WC predicts that the (010) surface of Ga5P4As (Cm) (3.9 Å film) has an ionization potential of 5.57 eV.

r²SCAN predicts that the (010) NiCuAl surface (Cm) (6.8 Å film) (remark: doubtful: it includes the strain energy of another functional's geometry) has a surface energy of 1.95 J/m2.

PBE+D3(BJ) gives As_{S} (site 2 of 3) in ordered HfS1.75Se0.25 (P3m1) (1 in 21) a calculated widest gap near the Fermi level of 0.483 eV and a calculated gap between filled and empty levels of 0.000 eV.

revPBE gives Os (P63/mmc) a density of states within about 0.2 eV of the Fermi level of 0.614 states/eV per atom and a mean Fermi velocity of 7.731 10⁵ m/s.

vdW-DF-C09 gives the (110) ordered Mg0.5Zn0.5O surface (P4/mmm) (6.4 Å film) an electron affinity of 3.18 eV.

PET-OMat-S (machine-learned potential) gives Hf3CN2 (P-3m1) a formation energy of -1.59 eV/atom.

GGA-PBE gives a neutral Ga-on-Te antisite in a sheet of GaTe (36-atom cell) (remark: doubtful) a work function of 4.84 eV.

HSE06@PBE predicts that Al_{B} in BC2N (Pmm2) (1 in 8) has a calculated widest gap near the Fermi level of 2.321 eV and a calculated gap between filled and empty levels of 2.321 eV. In experiments on undoped BC2N (phase not stated), the band gap is 2.0 eV.